Simulation summary

formula, space group, functional, result
Bi10Ca2O17, P1, r2SCAN+rVV10, calculated band gap 2.82 eV
Y2Pt2Bi, P4/mbm, r²SCAN, colour CIELAB (L*) 82; colour CIELAB (a*) 1; colour CIELAB (b*) 7; colour CIELAB (C*) 7
Sn4SbTe7, P-3m1, r2SCAN+rVV10, interband ε2 (0.5 eV) 55; interband ε2 (0.75 eV) 23; interband ε2 (1 eV) 9.8; interband ε2 (1.25 eV) 9.8; interband ε2 (1.5 eV) 15; interband ε2 (2 eV) 31
In2Sr5, Ibam, r²SCAN, shear modulus 14.4 GPa; Young's modulus 35.2 GPa; Poisson ratio 0.22; density 3.92 g/cm³; hydrostatic bulk modulus 21.2 GPa; universal anisotropy index 0.11